Calculated properties

At the PBEsol ΔSCF on r2SCAN geometries level, interstitial H in cubic Y2O3 [Ia-3] (charge +1, atom: Y with 6 O at 2.17 to 2.68 Å, 3.7 Å from the defect) (remark: such values missed their lab check, which had only other elements) shows an Y 3d XPS chemical shift vs. the equivalent site in the defect-free crystal of 0.52 eV and an Y 3d core-level binding energy shift relative to the average over Y sites in the perfect crystal of 0.49 eV.